DFT results

Within optB88-vdW//r²SCAN+rVV10, the reaction [C2H6N]* + Ru(tmm)(CO)3 → [C2H6N]Ru(tmm)(CO)2* + CO (Ru(tmm)(CO)3 = tricarbonyl(trimethylenemethane)ruthenium) at a full inhibitor layer of (dimethylamino)trimethylsilane (bound by SiMe3(NMe2) → SiC3H9* + C2H6N*; 0.7 per nm²) on dried amorphous SiO2 with 1.4 × 10¹⁴ free OH/cm² and strained, exposed surface Si (1.45 nm² cell) (remark: not checked against measurements; one patch of a glass that a learned potential made; the slab has a lower form) is found to have an energy change of reaction from isolated reactants to adsorbed products of 1.02 eV and a ΔEr for non-interacting reactants going to non-interacting products of 1.25 eV.
The reaction Ru(tmm)(CO)3 → Ru(tmm)(CO)2* + CO* (Ru(tmm)(CO)3 = tricarbonyl(trimethylenemethane)ruthenium) at a full inhibitor layer of butylsilane (bound by SiH3(nBu) → SiC4H10* + H2; 6.3 per nm²), less one molecule per cell, on clean ruthenium (0001) surface (1.57 nm² cell) was studied in r²SCAN+rVV10 (remark: not checked against measurements; a spectator ligand has slipped on or left its metal; other bonds change too; the inhibitors move aside, over an unknown barrier; the reference layer relaxed to a lower form), where its energy change of reaction from isolated reactants to adsorbed products equals 1.95 eV.
The reaction [C7H8N]* + MoCl5 → Cl* + [C7H8N]MoCl4* at a full inhibitor layer of p-toluidine (bound by toluidine → C7H8N* + ½ H2; 5.6 per nm²), less one molecule per cell, on bare TiN(100) surface (1.78 nm² cell) was studied in r²SCAN+rVV10 (remark: not checked against measurements; in the adsorbed product the ligand only bridges to the surface), where its energy change of reaction from isolated reactants to adsorbed products equals -1.04 eV.
The reaction O-H* + Hf(NMe2)4 → O-Hf(NMe2)3* + HNMe2 (Hf(NMe2)4 = tetrakis(dimethylamido)hafnium) on amino-functionalized HfO2(001) (monoclinic phase, μ-NH2 coverage 3.8/nm², μ-OH coverage 3.8/nm²) (1.06 nm² cell) was studied in HSE06-D3(BJ)//r²SCAN+rVV10 (remark: not checked against measurements; the slab has a lower form), where its energy change of reaction from isolated reactants to adsorbed products equals -1.53 eV, its ΔEr for non-interacting reactants going to non-interacting products equals -1.39 eV, its reaction energy between isolated reactants and isolated products, surface annealed equals -2.19 eV and its energy of desorption of the volatile product equals 0.14 eV.
The reaction Ru(tmm)(CO)3 → Ru(tmm)(CO)2* + CO (Ru(tmm)(CO)3 = tricarbonyl(trimethylenemethane)ruthenium) at a full inhibitor layer of 1,2-ethanedithiol (bound by ethanedithiol + NH2* → C2H5S2* + NH3; 3.4 per nm²), less one molecule per cell, on amorphous Si3N4, surface groups: 4.3 NH2/nm² + 4.3 NH/nm² (1.16 nm² cell) was studied in r²SCAN+rVV10 (remark: not checked against measurements; its edge-sharing tetrahedra may be unusually reactive; one patch of a glass that a learned potential made; the reference layer relaxed to a lower form; the slab has a lower form), where its energy change of reaction from isolated reactants to adsorbed products equals 0.63 eV and its ΔEr for non-interacting reactants going to non-interacting products equals 0.82 eV.
The reaction Si-H* + Ru(dmbd)(CO)3 → Si-Ru(CO)3(dmbd·H)* (Ru(dmbd)(CO)3 = tricarbonyl(2,3-dimethylbutadiene)ruthenium) on Si0.5Ge0.5(100)-(2×1), with one H on each dimer atom (1.22 nm² cell) was studied in rev-vdW-DF2//r²SCAN+rVV10 (remark: not checked against measurements; one random arrangement of the alloy), where its energy change of reaction from isolated reactants to adsorbed products equals -0.22 eV.
Within rev-vdW-DF2//r²SCAN+rVV10, the reaction Ru(cymene)(chd·H)* + H2 → Ru(chd·H)(H2)* + cymene (with further changes of bonds) on Si(100)-(2×1), with one H on each dimer atom, carrying the product of Si-H* + Ru(cymene)(chd) → Si-Ru(cymene)(chd·H)* (1.18 nm² cell) (remark: not checked against measurements; other bonds change too; the precursor's own reaction is doubtful) is found to have a ΔEr for non-interacting reactants going to non-interacting products of 0.18 eV.
The reaction C4H10O3P* + H2 → BuPO3H2 + H* at a full inhibitor layer of butylphosphonic acid (bound by BuPO3H2 → PC4H10O3* + H*; 3.8 per nm²) on pristine C54-TiSi2(001) (1.57 nm² cell) was studied in rev-vdW-DF2//r²SCAN+rVV10 (remark: r2SCAN+rVV10 missed its lab check on layers' densities and losses; the slab has a lower form), where its energy change of reaction from isolated reactants to adsorbed products equals 0.62 eV, its ΔEr for non-interacting reactants going to non-interacting products equals 3.48 eV, its reaction energy between isolated reactants and isolated products, surface annealed equals 2.88 eV and its energy of desorption of the volatile product equals 2.86 eV.
Within rev-vdW-DF2//r²SCAN+rVV10, the reaction C5H7O2* + H2 → Hacac + H* at a full inhibitor layer of acetylacetone (enol) (bound by Hacac → C5H7O2* + ½ H2; 2.4 per nm²) on bare Pt(111) (1.67 nm² cell) (remark: r2SCAN+rVV10 missed its lab check on layers' densities and losses) is found to have an energy change of reaction from isolated reactants to adsorbed products of -0.41 eV, a ΔEr for non-interacting reactants going to non-interacting products of 0.44 eV and an energy of desorption of the volatile product of 0.85 eV.
The reaction [C4H10O3P]* + Ru(tmm)(CO)3 → [C4H10O3P]Ru(tmm)(CO)2* + CO (Ru(tmm)(CO)3 = tricarbonyl(trimethylenemethane)ruthenium) at a full inhibitor layer of butylphosphonic acid (bound by BuPO3H2 + OH* → PC4H10O3* + H2O; 3.4 per nm²), less one molecule per cell, on amorphous MoO3 with 4.1 OH per nm² (a model of molybdenum's native oxide) (1.46 nm² cell) was studied in rev-vdW-DF2//r²SCAN+rVV10 (remark: not checked against measurements; its electronic state is in doubt; may be too low, as electrons probably enter the slab's coarsely sampled conduction band; one patch of a glass that a learned potential made; the reference layer relaxed to a lower form), where its energy change of reaction from isolated reactants to adsorbed products equals 0.82 eV and its ΔEr for non-interacting reactants going to non-interacting products equals 1.02 eV.
The reaction Hf(NO3)4 → HfN4O12* (with its ring open) at a full inhibitor layer of aniline (bound by aniline → C6H6N* + ½ H2; 2.7 per nm²) on clean tungsten (110) surface (1.48 nm² cell) was studied in r²SCAN+rVV10 (remark: not checked against measurements; the inhibitors move aside, over an unknown barrier), where its energy change of reaction from isolated reactants to adsorbed products equals -5.05 eV.
Within optB88-vdW//r²SCAN+rVV10, the reaction Ru(tmm)(CO)3 → Ru(tmm)(CO)2* + CO* (Ru(tmm)(CO)3 = tricarbonyl(trimethylenemethane)ruthenium) at a full inhibitor layer of (dimethylamino)dimethyl(octyl)silane (bound by SiMe2(nOct)(NMe2) → SiC12H28N* + ½ H2; 1.3 per nm²) on bare Cu(111) (1.48 nm² cell) (remark: not checked against measurements; the inhibitors move aside, over an unknown barrier) is found to have an energy change of reaction from isolated reactants to adsorbed products of -0.61 eV.
Within optB88-vdW//r²SCAN+rVV10, the reaction Si(OH)(OtBu)3 → Si(OtBu)3* + OH* (Si(OH)(OtBu)3 = tris(tert-butoxy)(hydroxy)silane) at a full inhibitor layer of (dimethylamino)trimethylsilane (bound by SiMe3(NMe2) → SiC5H14N* + ½ H2; 2.0 per nm²), less one molecule per cell, on bare Mo(110) (1.54 nm² cell) (remark: not checked against measurements) is found to have an energy change of reaction from isolated reactants to adsorbed products of -1.31 eV.
The reaction HfCp(NMe2)3 → Hf(NMe2)3* + C5H5* (HfCp(NMe2)3 = (cyclopentadienyl)tris(dimethylamido)hafnium) on clean iridium (111) surface (1.02 nm² cell) was studied in RPBE//r²SCAN+rVV10 (remark: not checked against measurements), where its energy change of reaction from isolated reactants to adsorbed products equals 0.81 eV.
The reaction Ru(PhEt)(Et-chd·H)* + H2 → RuH(PhEt)* + Et-chd·H2 on hydroxylated monoclinic ZrO2(-111), with 4.5 bridging OH per nm², carrying the product of O-H* + Ru(PhEt)(Et-chd) → O-Ru(PhEt)(Et-chd·H)* (1.33 nm² cell) was studied in HSE06-D3(BJ)//r²SCAN+rVV10 (remark: not checked against measurements), where its energy change of reaction from isolated reactants to adsorbed products equals -0.51 eV, its ΔEr for non-interacting reactants going to non-interacting products equals -0.32 eV and its energy of desorption of the volatile product equals 0.20 eV.
Within rev-vdW-DF2//r²SCAN+rVV10, the reaction SiPh(OMe)3 → SiPh(OMe)2* + OMe* (with one of the surface's OH pulled off it and onto the Si, so that the unit has no bond to the surface; SiPh(OMe)3 = trimethoxy(phenyl)silane) on a-Al2O3 with a surface OH coverage of 7.2 per nm² (2.22 nm² cell) (remark: not checked against measurements; a product has no bond to the surface, and might desorb; one patch of a glass that a learned potential made; the slab has a lower form) is found to have an energy change of reaction from isolated reactants to adsorbed products of -1.07 eV.
Within optB88-vdW//r²SCAN+rVV10, the reaction [C4H7O]* + MoCl5 → Cl* + [C4H7O]MoCl4* at a full inhibitor layer of butanal (bound by butanal → C4H7O* + ½ H2; 6.1 per nm²), less one molecule per cell, on bare Co(0001) (1.47 nm² cell) (remark: not checked against measurements; the reference layer relaxed to a lower form) is found to have an energy change of reaction from isolated reactants to adsorbed products of -1.26 eV.
Within optB88-vdW//r²SCAN+rVV10, the reaction MoOF3* + H2 → MoHOF2* + HF on amorphous Ta2O5 with 4.7 OH per nm², carrying the product of O-H* + MoOF4 → O-MoOF3* + HF (1.27 nm² cell) (remark: not checked against measurements; one patch of a glass that a learned potential made; the precursor's own reaction is doubtful; the slab has a lower form) is found to have an energy change of reaction from isolated reactants to adsorbed products of 1.15 eV, a ΔEr for non-interacting reactants going to non-interacting products of 1.53 eV and an energy of desorption of the volatile product of 0.38 eV.
Within optB88-vdW//r²SCAN+rVV10, the reaction C4H9S* → C4H8 + SH* at a full inhibitor layer of butanethiol (bound by BuSH + OH* → C4H9S* + H2O; 5.7 per nm²) on wurtzite CoO(0001) with 5.7 bridging OH per nm² (a model of cobalt's native oxide) (1.40 nm² cell) (remark: r2SCAN+rVV10 missed its lab check on layers' densities and losses; a structure isn't fully relaxed; this method nearly closes the oxide's gap) is found to have an energy of reaction to the adsorbed products of 0.93 eV, a ΔEr (gaseous product desorbed) of 1.32 eV and an energy of desorption of the volatile product of 0.39 eV.
Within rev-vdW-DF2//r²SCAN+rVV10, the reaction Ru(dmbd)(CO)3 → RuC9H10O3* (in which the surface's O-H bond parts; Ru(dmbd)(CO)3 = tricarbonyl(2,3-dimethylbutadiene)ruthenium) on (0001)-oriented wurtzite ZnO with a hydroxyl-terminated surface carrying 5.6 bridged OH groups/nm² (1.08 nm² cell) (remark: not checked against measurements; the polar slab has an unscreened field) is found to have an energy of the adsorbed products relative to the separated reactants, with surface annealing of -0.99 eV.